Computed values

Q: What does r²SCAN with HSE06's shift give for amorphous Ge31Si27B23P19 oxide (remark: a learned potential made the glass)?
A: The calculated Tauc gap is 5.87 eV and the refractive index at 633 nm is 1.546.

Q: What does r²SCAN+rVV10 give for amorphous Ge₀.₃₁As₀.₃₈Se₀.₃₁ (remark: a learned potential made the glass)?
A: The density is 4.728 g/cm³, the Young's modulus is 31.8 GPa, the mean coordination is 3.01, the mean bond length is 2.453 Å and the formation energy is -0.0267 eV/atom.

Task: estimate the r²SCAN+rVV10 result for amorphous Si₀.₃₁Te₀.₃₂Se₀.₃₇ (remark: a learned potential made the glass).
Answer: density 3.836 g/cm³, Young's modulus 13.3 GPa, mean coordination 2.63, mean bond length 2.412 Å and formation energy -0.210 eV/atom

Q: What does r²SCAN give for amorphous Co₀.₆₂B₀.₁₃P₀.₂₅ (remark: a learned potential made the glass)?
A: The density is 7.317 g/cm³, the mean coordination is 10.7, the mean bond length is 2.380 Å and the formation energy is -0.177 eV/atom.

Task: estimate the r²SCAN with HSE06's shift result for amorphous Nb₀.₈₂La₀.₁₈O₂.₃₂ (remark: a learned potential made the glass).
Answer: calculated Tauc gap 4.22 eV

Q: What does r²SCAN+rVV10 give for amorphous Ge7S50Se43 (remark: a learned potential made the glass)?
A: The density is 3.109 g/cm³, the Young's modulus is 10.2 GPa, the mean coordination is 2.14, the mean bond length is 2.228 Å and the formation energy is 0.0319 eV/atom.

Task: estimate the r²SCAN result for amorphous Hf₀.₅₆Si₀.₁₅Zr₀.₁₅Al₀.₁₄O₁.₉₃ (remark: a learned potential made the glass).
Answer: static dielectric constant 16.0

Task: estimate the a learned potential result for amorphous Ge₀.₃Si₀.₁Se₀.₂₂₈S₀.₃₇₂.
Answer: density 3.285 g/cm³, number density 36.28 atoms/nm³ and mean coordination 2.767

Task: estimate the r²SCAN+rVV10 result for amorphous Sn₀.₆Al₀.₄O₁.₈ (remark: a learned potential made the glass).
Answer: density 5.587 g/cm³, Young's modulus 163 GPa, mean coordination of the cations 5.51, mean bond length 1.984 Å and formation energy -2.27 eV/atom

Task: estimate the r²SCAN+rVV10 result for amorphous Hf30Te70 oxide (remark: a learned potential made the glass).
Answer: density 6.238 g/cm³, Young's modulus 55.4 GPa, mean coordination of the cations 4.71, mean bond length 2.018 Å and formation energy -1.88 eV/atom

Task: estimate the r²SCAN result for amorphous As₀.₂₉Te₀.₃₁Se₀.₄ (remark: a learned potential made the glass).
Answer: static dielectric constant 16.0

Q: What does r²SCAN+rVV10 give for amorphous Al61Ti23Hf16 oxide (remark: a learned potential made the glass)?
A: The density is 4.644 g/cm³, the Young's modulus is 145 GPa, the mean coordination of the cations is 5.20, the mean bond length is 1.903 Å and the formation energy is -3.32 eV/atom.

Task: estimate the r²SCAN with HSE06's shift result for amorphous Al₀.₅₄Mg₀.₄₆O₁.₂₇ (remark: a learned potential made the glass).
Answer: calculated Tauc gap 4.87 eV and refractive index at 633 nm 1.664

Q: What does r²SCAN with HSE06's shift give for amorphous Si67Li33 oxide (remark: a learned potential made the glass)?
A: The calculated Tauc gap is 6.81 eV and the refractive index at 633 nm is 1.517.

Task: estimate the r²SCAN+rVV10 result for amorphous Si75Al19B6 oxynitride with 65% N (remark: a learned potential made the glass).
Answer: density 2.945 g/cm³, Young's modulus 192 GPa, mean coordination of the cations 4.02, mean bond length 1.729 Å and formation energy -1.67 eV/atom

Q: What does r²SCAN with HSE06's shift give for amorphous Ga₀.₁₆Ge₀.₁₈Te₀.₃₅S₀.₃₁ (remark: a learned potential made the glass; this method failed a lab check: Tauc gap, between like materials)?
A: The calculated Tauc gap is 0.906 eV.

Q: What does r²SCAN+rVV10 give for amorphous Si62H24N7O7 at 2.322 g/cm³ (remark: a learned potential made the glass)?
A: The Young's modulus is 98.6 GPa, the mean bond length is 2.162 Å, the formation energy is -0.225 eV/atom and the pressure is 4.3 GPa.

Task: estimate the r²SCAN result for amorphous In₀.₇Mg₀.₁₇Si₀.₁₃O₁.₄₈ (remark: a learned potential made the glass).
Answer: static dielectric constant 13.6

Q: What does r²SCAN give for amorphous In₀.₀₆Sb₀.₁₃Se₀.₈₁ (remark: a learned potential made the glass)?
A: The static dielectric constant is 14.5.

Task: estimate the r²SCAN result for amorphous B₀.₆₁Si₀.₃₉O₁.₆₉₅ (remark: a learned potential made the glass).
Answer: static dielectric constant 3.49

Task: estimate the r²SCAN result for amorphous Si57Al31Ca12 oxynitride with 17% N (remark: a learned potential made the glass).
Answer: static dielectric constant 6.96

Q: What does r²SCAN+rVV10 give for amorphous As₀.₀₅Te₀.₆Se₀.₃₅ (remark: a learned potential made the glass)?
A: The density is 5.297 g/cm³, the Young's modulus is 16.8 GPa, the mean coordination is 2.23, the mean bond length is 2.669 Å and the formation energy is 0.0982 eV/atom.

Q: What does r²SCAN with HSE06's shift give for amorphous Al₀.₄₆La₀.₃₆Hf₀.₁₈O₁.₅₉ (remark: a learned potential made the glass)?
A: The calculated Tauc gap is 5.74 eV and the refractive index at 633 nm is 1.900.

Q: What does r²SCAN+rVV10 give for amorphous yttrium strontium oxynitride (Sr/(Y+Sr) = 0.08, N/(N+O) = 0.48) (remark: a learned potential made the glass)?
A: The density is 4.896 g/cm³, the Young's modulus is 94.4 GPa, the mean coordination of the cations is 5.22, the mean bond length is 2.329 Å and the formation energy is -2.60 eV/atom.